Q: What does GW (G₀W₀@r²SCAN) give for a germanium atom occupying a sulfur lattice site (site 1 of 3) in wurtz-stannite AgCd2GaS4 (1 out of 16)?
A: The calculated highest occupied to lowest unoccupied eigenvalue gap is 1.013 eV.